When Ni at a Σ = 13 (431)[-111] symmetric tilt GB in body-centred cubic Mo (substituting on the most compressed Mo site, one solute atom per 1.01 nm²) is calculated with r2SCAN meta-GGA (remark: this method missed its lab check), the impurity segregation energy with respect to the substitutional position in bulk Mo (negative = attractive) is -1.06 eV.